Calculated properties

Crystal, Symmetry, System, Method, Remark, Result
low-density amorphous InGaZnO4 (4.75 g/cm³), -, "H atom (neighbours Zn at 1.77 Å (which has 3 O), In at 1.91 Å (4 O); nearest O at 2.80 and 2.83 Å) at an O vacancy holding one H (charge -1; as H on metal; the missing O was bonded to 1 In and 3 Zn; nearest metals Zn at 1.7 Å, In at 2.0 Å, Zn at 2.3 Å, Zn at 3.1 Å and Zn at 3.2 Å)", LAK on r²SCAN geometries, "such values missed their lab check, which had only other elements; a learned potential made the glass; it may ionize in a larger cell; metals trap two of the electrons, and in HSE06 such forms are almost never as stable as charge +1", ²H quadrupole coupling constant C_Q 0.047 MHz; asymmetry ηQ of the quadrupole coupling tensor 0.53
gas-phase dissociative ionization e⁻ + AlH3(NHMe2) → AlH3⁺ + HNMe2 + 2 e⁻, -, -, PBE0-D3(BJ)//ωB97X-D3(BJ), not checked against measurements, thermochemical threshold Eth(0 K) 11.59 eV
zinc-blende SiGe, F-43m, "interstitial Cu, an ordered alloy, charge 0, spin 1/2, about Td symmetry, nucleus: Ge with 4 Si at 2.40 Å, 4.81 Å from the atom with the most spin, mean of 4 alike", HSE06, probably depends on the cell's size; the isotropic part lacks core polarization, smallest-magnitude principal value of the ⁷³Ge hyperfine tensor -7.63 MHz; ⁷³Ge principal hyperfine coupling constant of intermediate magnitude -7.63 MHz; principal component of A(⁷³Ge) with the largest absolute value -7.94 MHz
HCl adsorbed on Ru(0001), -, -, optB88-vdW//rev-vdW-DF2, "the same calculation in rev-vdW-DF2 missed its lab check; some starts fell apart, so it may be short-lived", adsorption energy (negative values indicate binding) -0.37 eV
"W (110), bare", -, "reaction Mo(CO)6 → Mo(CO)5* + CO* at a full inhibitor layer of benzotriazole (bound by benzotriazole → C6H5N3*; 2.0 per nm²), less one molecule per cell,, 1.48 nm² cell, gas at 10 Pa", transition-state theory on optB88-vdW//r²SCAN+rVV10, not checked against measurements; an upper limit; with estimated vibrations, "base-10 logarithm of the reactive sticking coefficient, 250 °C 0.0"
amorphous In-Zn oxide (In:Zn = 1:2), -, "O atom (bonded to 3 In and 1 Zn; 2.69 Å from the defect) at an O vacancy (charge +2; the missing O was bonded to 3 In and 2 Zn; nearest metals Zn at 2.2 Å, In at 2.4 Å, In at 2.4 Å, Zn at 2.4 Å and In at 2.6 Å)", r2SCAN, "not checked against measurements; a learned potential made the glass; without the cell's charged background, about 0.2 eV higher per unit of positive charge; with the core hole its sign may differ", "O 1s binding energy shift without final-state effects, relative to the O average in the defect-free film 0.17 eV; initial-state O 1s core-level binding energy shift relative to the same atom in the defect-free structure 0.46 eV"
diamond cubic elemental silicon, Fd-3m, "H interstitial, in its lowest form at each charge", HSE06, -, "shift of the defect formation energy on -1.5% hydrostatic volume change, q = +1, Fermi level pinned at the valence band maximum 87 meV; shift of the defect formation energy on +1.5% hydrostatic volume change, q = +1, Fermi level pinned at the valence band maximum -84 meV; change in defect formation energy at -2% biaxial strain in the (001) plane, most favorable orientation, charge state +1, Fermi level at the VBM 237 meV; change in defect formation energy at +2% biaxial strain in the (001) plane, most favorable orientation, charge state +1, Fermi level at the VBM 24 meV; change in defect formation energy at -1% strain under uniaxial stress along [110] for charge state +1, most favorable orientation, Fermi level at the VBM 91 meV; change in defect formation energy at +1% strain under uniaxial stress along [110] for charge state +1, most favorable orientation, Fermi level at the VBM -11 meV"
5-layer WSe2 slab with the stacking sequence AbA-BcB-AbA-CaC-AbA, -, "sites lettered from the bottom, anions in capitals", r²SCAN+rVV10, not checked against measurements, Ev(Γ) vs. top-surface vacuum level -5.055 eV; wavefunction weight on layer 1 from the bottom at the valence band edge Ev 10 %; wavefunction weight on layer 2 from the bottom at the valence band edge Ev 40 %; wavefunction weight on layer 3 from the bottom at the valence band edge Ev 35 %; wavefunction weight on layer 4 from the bottom at the valence band edge Ev 13 %; wavefunction weight on layer 5 from the bottom at the valence band edge Ev 2 %
"Mo (110), bare", -, "reaction CH3S* → CH3* + S* at a full inhibitor layer of methanethiol (bound by MeSH → CH3S* + ½ H2; 7.8 per nm²), 1.54 nm² cell", transition-state theory on r²SCAN+rVV10, this method missed its lab check on layers' densities and losses, "activation energy of the forward reaction from the local Arrhenius slope at 250 °C 0.68 eV; log10 of the forward pre-exponential factor (in s⁻¹) at 250 °C 13.1; base-10 logarithm of the forward rate constant in s⁻¹ at 250 °C 6.5; log₁₀ of the forward reaction rate per surface site (s⁻¹) at 250 °C, back reaction ignored 6.5"
gaseous Zn(OH), -, name: hydroxozinc, ωB97X-D3(BJ), -, zero-point vibrational energy (ZPVE) 0.321 eV
"cubic rocksalt (B1) AlN doped with germanium on 12.5% of the cation sites, charge-balanced by vacancies on 4.17% of the cation sites", -, "stress-free, one quasi-random Al40Ge6N48 cell", HSE06 on r²SCAN+rVV10 geometries, the same calculation in r2SCAN+rVV10 missed its lab check, energy relative to the wurtzite phase 336.2 meV per formula unit
"Cu (111), bare", -, "reaction [C4H9S]* + HfCp(NMe2)3 → NMe2* + [C4H9S]Hf(C5H5)(NMe2)2* (HfCp(NMe2)3 = (cyclopentadienyl)tris(dimethylamido)hafnium) at a full inhibitor layer of diethyl sulfide (bound by Et2S → C4H9S* + ½ H2; 2.7 per nm²), 1.48 nm² cell, gas at 10 Pa", transition-state theory on r²SCAN+rVV10, "not checked against measurements; an unconfirmed saddle; the product can fall back, so it assumes a further step that takes 1 s; with estimated vibrations", "log10 of the site-normalized net reaction rate in s⁻¹ at 150 °C, with competing channels neglected -26.3; log10 of the site-normalized net reaction rate in s⁻¹ at 250 °C, with competing channels neglected -24.3; log10 of the site-normalized net reaction rate in s⁻¹ at 350 °C, with competing channels neglected -22.8"
aqueous-phase Ge–Ge cleavage reaction of GeH2F-GeH3 (a cluster model for Ge) with F⁻, -, "3 further explicit waters, etchant at 1 mol/L, direct path with no adduct", ωB97M-V/C-PCM//B3LYP-D4, this method missed its lab check; the change with temperature is unreliable; ωB97M-V's barriers for Ge and SiGe are far above those from measured etch rates, base-10 logarithm of the per-bond Eyring rate in s⁻¹ at 80 °C and an etchant concentration of 1 mol L⁻¹ -5.5
"TiO2 (anatase, 8 f.u.) with Ti partially replaced by 1 Be and 2 Sb", -, "lowest arrangement found, stress-free, space group P1, the ideal anatase cell's axes a ≤ b", r²SCAN+rVV10, this method missed its lab check, frequency of the a-polarised soft phonon 295 cm⁻¹; soft-mode frequency (E ∥ b) 125 cm⁻¹; soft-mode frequency along the c axis 267 cm⁻¹; ratio of the soft-mode dielectric strength to the ionic permittivity along a 0.22; relative contribution of the soft mode to the lattice dielectric constant along b 0.25; c-axis soft-mode contribution normalized to the c-axis ionic dielectric constant 0.11
wurtzite AlN doped with 4.17% B on the cation sites, -, "stress-free, one quasi-random Al46B2N48 cell, uniform polarization reversal through the layered hexagonal structure", r²SCAN+rVV10, this method missed its lab check; real films switch at far lower fields, "intrinsic coercive field from the maximum slope of the switching path, forward 33.3 MV/cm; intrinsic coercive field from the maximum slope of the switching path, backward 33.3 MV/cm"
"AlN(10-10), with one NH2 on each top Al and one H on each top N", -, "Cl atom (in AlClH2N; bonded to Al; accepting 2 H bonds from N) of the adsorbed product of the step N-AlMeCl* + NH3 → N-AlCl(NH2)* + CH4 (earlier: AlMe2Cl monomer binds at N-H and loses Me as CH4), coverage 1.08 per nm²", HSE06 ΔSCF on r²SCAN+rVV10 geometries, "its lab check passed, but had no case like this; the product may have lower forms", chlorine 2p3/2 ionisation energy referred to the adsorbate-free surface's vacuum level after calibration against a single measured line 203.34 eV
amorphous gallium zinc oxide (2:1 Ga:Zn) with one O replaced by F, -, "at an O site originally bonded to Ga at 1.82 Å, Ga at 1.84 Å, Zn at 1.95 Å", HSE06, a learned potential made the glass; not checked against measurements; one site in one model; includes a lasting rearrangement of the glass, (+/−) defect level below the bottom of the conduction band -0.36 eV
LiTaO3 (lithium metatantalate), R3c, "LiNbO3-type structure, in shear on (0001) along [2-1-10], other stresses relaxed", r2SCAN, -, shear stress (true) at 15.8% applied shear strain 9.35 GPa; shear stress (true) at 17.5% applied shear strain 8.67 GPa
Ti substituting for Al at the Σ5 (310)[001] symmetric tilt grain boundary in NiAl with the CsCl structure, -, "substituting on the most compressed Al site, one solute atom per 0.78 nm²", r2SCAN, not checked against measurements, E_seg vs. substitutional solute in bulk NiAl (E_seg < 0: segregation favored) -0.16 eV
SiN(CH3)2* + H* → HN(CH3)2* + Si* step on the Si-terminated (111) facet of CoSi2, -, -, optB88-vdW//rev-vdW-DF2, the same calculation in rev-vdW-DF2 missed its lab check, activation energy relative to the separately adsorbed reactants 1.05 eV
an isolated pair of neutral Cr and Tl atoms, -, "lowest electronic state found, head-on collision, by centre-of-mass energy", scalar-relativistic MP2, "not checked against measurements; lacks spin-orbit coupling, which matters here; less sure, as one determinant describes the pair poorly", minimum internuclear distance at a collision energy of 30 eV 1.452 Å
zinc-blende gallium monoarsenide, F-43m, "C interstitial, charge 0, spin 1, about Cs symmetry, nucleus: Ga with 4 As at 2.41 to 2.44 Å, 3.52 Å from the atom with the most spin, mean of 2 alike", HSE06, -, spin-up minus spin-down electron count in the atom's Voronoi cell 0.043 electrons; s-projected spin magnetization within the atom's PAW sphere 0.008 electrons; net p-electron spin within the atom's projector augmented-wave sphere 0.019 electrons; d-orbital spin population in the atom's PAW sphere 0.012 electrons
"EtSH adsorbed on hydroxylated α-Al2O3(0001), with 15.3 bridging OH per nm²", -, "coverage 0.73 per nm², intact", r²SCAN+rVV10, not checked against measurements, E_ads (negative for stable adsorption) -0.58 eV
amorphous SiO2 surface bearing 4.1 OH groups per nm², -, "MoO2Cl2 adsorbed on a full inhibitor layer of benzotriazole (bound by benzotriazole + OH* → C6H4N3* + H2O; 2.1 per nm²), 1.45 nm² cell", transition-state theory on r²SCAN+rVV10, not checked against measurements; one patch of a glass that a learned potential made; the slab has a lower form; with estimated vibrations, "Arrhenius Ea for molecular desorption at 400 °C 1.12 eV; log10(ν_des / s⁻¹) for desorption of the intact molecule at 400 °C 17.3; lg(k_des/s⁻¹), molecular desorption, T = 250 °C 6.5; lg(k_des/s⁻¹), molecular desorption, T = 400 °C 8.9; lg(k_des/s⁻¹), molecular desorption, T = 550 °C 10.4"